First-principles data

At the transition-state theory with Eckart tunneling on ωB97M-V//ωB97X-D3(BJ) level, the ligand-exchange pathway from SiH2I2 + SiF4 to SiHFI2 + SiHF3 in the gas phase (remark: not checked against measurements) shows a log10 of the rate constant in cm³ molecule⁻¹ s⁻¹ (100 °C, high-pressure limit) of -38.7, a log10 of the rate constant in cm³ molecule⁻¹ s⁻¹ (200 °C, high-pressure limit) of -33.6, a log10 of the rate constant in cm³ molecule⁻¹ s⁻¹ (300 °C, high-pressure limit) of -30.2 and a log10 of the rate constant in cm³ molecule⁻¹ s⁻¹ (400 °C, high-pressure limit) of -27.9.
According to DFT-r2SCAN, vacancy-assisted yttrium migration in TaSi2 (P6222, hexagonal) (substitutional on the Ta site, paired with V_Ta) has a Bader charge of Y (in the lowest state) of 1.36 e, a magnetic moment of Y (in the lowest state) of 0 μB, a relaxation volume (in the lowest state) of 7.1 Å³, a shortest Y-Si distance (in the lowest state) of 2.68 Å and a shortest Y-Ta distance (in the lowest state) of 3.22 Å.
According to LAK with a full core hole on r²SCAN geometries, an O atom (neighbours Ga at 1.82 Å (which has 4 O), Ga at 1.84 Å (4 O), Zn at 2.00 Å (3 O)) in amorphous Ga-Zn oxide (Ga:Zn = 5:1) (defect-free, quenched sample 6, 1 eV broadening, energy scale calibrated to ZnO's measured peak) (remark: not checked against measurements; a learned potential made the glass) has a peak cross-section of the O K-edge absorption (1st of 3 peaks) of 1.33 Mb, a peak cross-section of the O K-edge absorption (2nd of 3 peaks) of 0.99 Mb and a peak cross-section of the O K-edge absorption (3rd of 3 peaks) of 0.48 Mb.
According to DFT (LDA), Li-Ga codoped zincblende ZnO with 16.7% and 16.7% of the cations replaced, respectively (zero stress, one Zn32Li8Ga8O48 special quasirandom structure (SQS)) (remark: not checked against measurements) has an energy relative to the wurtzite phase of -5.3 meV per formula unit.
At the harmonic transition-state theory on optB88-vdW//rev-vdW-DF2 level, the reaction Ru(Me-amd)2(CO)2* → Ru(Me-amd)2(CO)* + CO* on Al-terminated RuAl(100) precovered with 22.3 Ru per nm² (1.61 nm² cell, Me-amd: N,N'-dimethylacetamidinate) (remark: the same calculation in rev-vdW-DF2 missed its lab check on clean surfaces' barriers; the program warned about an electronic state; the search may have missed a lower arrangement of the layer; may be too fast, as any rise to the separated fragments isn't counted) shows a log10 of the reaction probability per collision from the gas (300 °C) of 0.0.
According to r²SCAN on HSE06 geometries, the hafnium–chlorine complex (Hf_Zr–Cl_O) in baddeleyite (ZrO2) (charge 0, spin 1/2, on the O site with 3 Zr at a mean 2.09 Å, about C1 symmetry, nucleus: Zr with 6 O at 2.10 to 2.27 Å and 1 Cl at 2.44 Å, with the most spin) (remark: not checked against measurements) has a quadrupole coupling eQVzz/h of ⁹¹Zr of -23.3 MHz.
According to HSE06 on r²SCAN geometries, a Zn atom (bonded to 4 O; 3.96 Å from the defect) at interstitial H (charge +1; as a hydroxyl; nearest metals In at 2.5 Å, In at 2.5 Å, In at 2.6 Å, In at 2.7 Å and In at 3.5 Å) in amorphous In-Zn oxide (In:Zn = 1:2) (remark: such values missed their lab check; a learned potential made the glass; includes a lasting rearrangement of the glass; the sign means little, as η is near 1) has a quadrupole coupling C_Q of ⁶⁷Zn of -21.5 MHz.
At the ωB97M-V/C-PCM//B3LYP-D4 level, neutral aqueous hydrolysis of TaO(OH)2–OTaO(OH)2 (a cluster mimicking Ta2O5) at the Ta–O bond (hydrolysis in pure H₂O, 6 explicit waters in addition to the reactants) (remark: this method missed its lab check; includes the metal's uptake of water; the metal may hold too few waters; forms with a further bridge, which can be much lower, were left out) shows a Gibbs energy of the reactant complex relative to the separated reactants (25 °C) of -175.4 kJ/mol, a Gibbs energy of the transition state relative to the separated reactants (Ta-O breaks, 25 °C) of -88.5 kJ/mol and a Gibbs energy of the product complex relative to the separated reactants (25 °C) of -122.4 kJ/mol.
At the HISS + transition-state theory with r²SCAN prefactors level, interstitial H in amorphous In-Zn oxide (In:Zn = 1:3) (mean over samples) (remark: a learned potential made the glass; the activation energy is too high, to judge by measurements) shows a log10 of the defect's diffusivity in cm²/s (charge +1, at 100 °C) of -18.9.
According to r²SCAN ΔSCF on r²SCAN+rVV10 geometries, a C atom (bonded to 3 H and Al; C-Al 1.94 Å) of intact adsorbed AlHMe2 on bare Ir(111) surface (adsorbate coverage of 0.98 per nm²) (remark: its lab check passed, but had no case like this; at best metastable, as a reacted form is lower) has a core-level C 1s binding energy (from the Fermi level, calibrated to one measured line) of 283.23 eV.
At the TASK level, an Al vacancy near the interface of pseudomorphic Al0.25Ga0.75N on GaN(0001) (1.0 Å into the Al0.25Ga0.75N from interface 2, the N face, (000-1), of GaN against Al0.25Ga0.75N, at a site bonded to 4 N) (remark: one site in one model; the same calculation in HSE06 missed its lab check) shows an effective correlation energy U (charge -1) of 0.38 eV and an effective correlation energy U (charge -2) of 0.42 eV.
At the LAK on r²SCAN geometries level, a Zn atom (neighbours O at 1.90, 1.94, 2.01 and 2.04 Å; nearest metal In at 3.08 Å; 3.99 Å from the defect) at an O vacancy holding one H (charge 0; as H on metal; the missing O was bonded to 3 In; nearest metals In at 2.3 Å, In at 2.3 Å, In at 3.0 Å, Zn at 3.2 Å and Ga at 3.2 Å) in InGaZnO4 (amorphous, low density, 4.75 g/cm³) (remark: a learned potential made the glass; this form is never the stable one in HSE06) shows a net s spin on the atom (in its PAW sphere) of 0.001 electrons, a net p spin on the atom (in its PAW sphere) of 0.001 electrons and a net d spin on the atom (in its PAW sphere) of 0.003 electrons.
At the DFT-r2SCAN level, BaF2 (Fm-3m, cubic) (C1 (fluorite) structure, fully relaxed tensile deformation in the [111] direction) shows a strain energy (at 15% tensile strain) of 70.3 meV/atom, a strain energy (at 17.5% tensile strain) of 88.0 meV/atom and a strain energy (at 20% tensile strain) of 105.0 meV/atom.
At the r²SCAN+rVV10 level, isolated Ti atom on substrate-free 1T-ZrS2 single layer with a cross-layer S vacancy pair on nearest-neighbour top and bottom sites (at its landing site) (remark: this method missed its lab check) shows a distance from the sheet's mid-plane of 2.33 Å.
According to r²SCAN+rVV10, wurtzite ZnS doped with 4.17% Mg on the cation sites (zero stress, one Zn46Mg2S48 special quasirandom structure (SQS)) has a volume per cation site of 38.99 Å³, a c/a ratio of 1.641 and a mean internal parameter u of 0.3742.
According to r²SCAN+rVV10, one Cd atom on free-standing nanoporous graphene with a F-terminated one-ring pore (6 C atoms removed, 6 rim atoms each bonded to one F) (remark: this method missed its lab check) has an energy relative to the free atom (at the transition state for passing through) of 2.49 eV, an energy relative to bulk Cd (at the transition state for passing through) of 3.82 eV and an energy relative to an adatom on the pristine sheet (at the transition state for passing through) of 2.66 eV.
At the DFT-HSE06 level, a gold atom occupying a gallium lattice site (Au_Ga) in cubic GaP (charge -1, spin 1/2, about Cs symmetry, nucleus: Au with 4 P at 2.40 to 2.42 Å, part of the defect, 2.42 Å from the atom with the most spin) (remark: transition-metal guests' couplings missed their lab check; the orbital term is left out, and may be large) shows a principal ¹⁹⁷Au hyperfine value (smallest in size) of -19.0 MHz, a principal ¹⁹⁷Au hyperfine value (middle in size) of -60.6 MHz, a principal ¹⁹⁷Au hyperfine value (largest in size) of -69.9 MHz and a core-polarization part of the isotropic ¹⁹⁷Au hyperfine coupling of -24.1 MHz.
According to r²SCAN+rVV10, SiHCl3 on clean GaAs(110) (coverage 0.74 × 10¹⁴ cm⁻², molecular state) (remark: at best metastable, as a reacted form is lower in r2SCAN+rVV10) has a net Bader charge on the adsorbate of -0.01 e and a vacuum level shift on adsorption of -0.33 eV.
At the rev-vdW-DF2 level, the transition state for S diffusion into Si/Ti-terminated TiSi(210) (axes b < c < a, 1.0 S atoms/nm², between its most stable site up to 2.15 Å deep and that 2.15 to 4.3 Å deep) (remark: the saddle leads to a state with a displaced host atom) shows a height of S above the clean surface's top atoms of -3.73 Å, a distance from S to the nearest Ti of 2.21 Å, a distance from S to the nearest Si of 2.46 Å and a Bader charge of S of -1.27 e.
According to r²SCAN-D4//ωB97X-D3(BJ), the ligand-exchange pathway from PtCl2(CO)2 + GeH4 to PtHCl(CO)2 + GeH3Cl in the gas phase (remark: not checked against measurements) has a transition-state enthalpy at 298 K (relative to the separated reactants, singlet path, step 2 of 2) of 94.8 kJ/mol.
According to finite-field PBEsol, those unreacted N-H bonds that were held in place (5 per cell) around the step N-H* + MoO2Cl2 → N-MoO2Cl* + HCl on TiN(111) slab with a full monolayer of NH at the lattice sites of the next N layer (cell covering 0.9 square nanometres) (remark: not checked against measurements; an idealized termination; the product may have lower forms; each bond is taken as a local mode) has a summed infrared intensity of their stretches (after the step, field normal to the surface) of 18 km/mol.
According to LDA on r²SCAN+rVV10 geometries, a slab model of the orthorhombic Pca21 HfO2 (111) surface (free-standing, 5 cation layers) (polar axis [001], (1×2) surface cell of 90 Å² with 3 × (OH⁻ adsorbed on the P+ surface, H⁺ on the P− surface)) (remark: not checked against measurements; sensitive to the arrangement of H) has a vacuum level at the polarization's positive face minus that at its negative face of 0.90 eV.
According to r²SCAN ΔSCF on r²SCAN+rVV10 geometries, a Ti atom (bonded to 4 O, and to N of the surface) of intact adsorbed Ti(OiPr)4 on distorted, bare (100) slab of cubic TaN (adsorbate coverage of 0.65 per nm²) (remark: its lab check passed, but had no case like this; the thin slab distorts; the surface is metastable, as it has a lower form; the slab is probably too thin, so it may be 0.4 eV off; its calibration, in a metal, may not carry over; less sure for a transition metal in a compound) has a core-level Ti 2p3/2 binding energy (from the Fermi level, calibrated to one measured line) of 454.84 eV.
According to ωB97M-V with measured sublimation enthalpies, the reaction Ru(hfac)2(CO)2(g) + 5/2 CH3OH(g) + 6 O2(g) → Ru(s) + 6 CO2(g) + 17/2 CO(g) + 12 HF(g) (hfac: hexafluoroacetylacetonate) (remark: this method missed its lab check) has a reaction enthalpy at 298 K of -24.81 eV.
According to PBEsol ΔSCF on HSE06 geometries, an O atom (bonded to 3 Al at 1.74 to 1.91 Å; 3.6 Å from the defect's centre; 1.5 Å into the amorphous Al2O3 from the interface) at an O vacancy with added 2 F (charge 0; 0.2 Å into the amorphous Al2O3 from the interface) in a stack of amorphous Al2O3 on amorphous SiO2 (remark: atoms' shifts narrowly missed their lab check; one small model of the interface) has a core-level O 1s binding-energy shift (relative to the same atom without the defect) of -0.38 eV, an initial-state part of the O 1s shift (relative to the same atom without the defect) of -0.41 eV and a final-state (screening) part of the O 1s shift (relative to the same atom without the defect) of 0.03 eV.
At the LC-ωPBE-D3(BJ)/SMD//B3LYP-D4 level, Si-Ge bond breaking by OH⁻(aq) in SiGe modeled as a SiF3-Ge(GeH3)3 cluster (3 added explicit waters, c(etchant) = 1 mol/L, along the associative path) (remark: this method missed its lab check; the change with temperature is unreliable; rough, as its top isn't a saddle; ωB97M-V's barriers for Ge and SiGe are far above those from measured etch rates) shows a log10 of the Eyring rate per bond in s⁻¹ (80 °C, 1 mol/L of etchant) of 5.3.
According to transition-state theory on r²SCAN+rVV10, the etch step (*O)SiF3 + HCl(g) → *OH + SiClF3(g) (HCl breaking the last Si-O back bond; once the site has reacted with 2 HF; the site also has a dative bond to *NH2) on NH2/OH/NH-terminated a-Si2N2O (1.7, 3.4 and 3.4 groups/nm², respectively) (the Si whose 1.77 Å bond is severed, initially bonded to F (1.64, 1.64, 1.67 Å), N (1.75 Å) and O (1.77 Å), simulation cell of 1.18 nm²) (remark: this method missed its lab check on barriers; a higher saddle may lie on the way; its edge-sharing tetrahedra may be unusually reactive; one patch of a glass that a learned potential made; one site of one small amorphous model; the reference surface relaxed to a lower form; the surface is metastable, as it has a lower form) has a log10 of the rate of crossing the barrier in s⁻¹ (from the gas at 1 Torr, per free site, 25 °C) of -35.5, a log10 of the rate of crossing the barrier in s⁻¹ (from the gas at 1 Torr, per free site, 250 °C) of -19.3 and a log10 of the rate of crossing the barrier in s⁻¹ (from the gas at 1 Torr, per free site, 600 °C) of -10.6.
At the ωB97M-V/C-PCM//B3LYP-D4 level, Ge-Si bond breaking by OH⁻(aq) in SiGe modeled as a Ge(SiH3)(OH)F-SiH3 cluster (3 added explicit waters, c(etchant) = 1 mol/L, along the associative path) (remark: this method missed its lab check) shows a Gibbs energy of the product complex relative to the separated reactants (25 °C) of -60.8 kJ/mol.
According to DFT-r2SCAN, an O vacancy near the amorphous Al2O3/β-Ga2O3(-201) interface (3.3 Å from interface 1 on the β-Ga2O3 side, 3-fold Ga-coordinated site) (remark: one site in one model; a metastable level in HSE06; the same calculation in HSE06 missed its lab check) has a transition level above valence band of β-Ga2O3 (+2/+1) of 2.27 eV and a transition level above valence band of β-Ga2O3 (+1/0) of 1.99 eV.
At the optB88-vdW//rev-vdW-DF2 level, MoO2F2* → MoOF2* + O* on Mo(110) precovered with 10.7 F/nm² (1.12 nm² of surface per periodic cell) (remark: the same calculation in rev-vdW-DF2 missed its lab check on clean surfaces' barriers; the layer has a lower arrangement that the search missed; the layer rearranges into a higher form than its reference, and a lower one may exist; the clean surface was searched harder than the layer; only an estimate, as no saddle converged) shows an energy of the transition state less that on the clean surface, both relative to the gas of 1.07 eV.
According to DFT-HSE06, interstitial O near the a-HfO2/a-InGa3Zn2O8 interface (located 0.2 Å from interface 1 within a-InGa3Zn2O8, at q = 0 bonded to 1 Hf + 1 O + 1 Zn, at q = -2 bonded to 1 Hf + 1 In + 1 Zn) (remark: one site in one model; a metastable level; the glass itself may hold the carrier; not converged with the cell's size; this method missed its lab check) has a transition level above valence band of amorphous InGa3Zn2O8 (0/-1) of 2.20 eV, a transition level below conduction band of amorphous InGa3Zn2O8 (0/-1) of 0.66 eV, a transition level above valence band of amorphous HfO2 (0/-1) of 1.64 eV and a transition level below conduction band of amorphous HfO2 (0/-1) of 3.91 eV.
At the PBE0-D3(BJ)//ωB97X-D3(BJ) level, the gas-phase reaction Si(CH3)3(OCH3) + SiCl(OSiH3)3 → SiCl(CH3)3 + Si(OCH3)(OSiH3)3 (second reactant: a molecular model of a chloride; surface modeled: silica) (remark: not checked against measurements; part of the path wasn't followed, so the barrier may be higher; a lower saddle may exist) shows an activation enthalpy at 298 K (from separated reactants, singlet path) of 98.8 kJ/mol.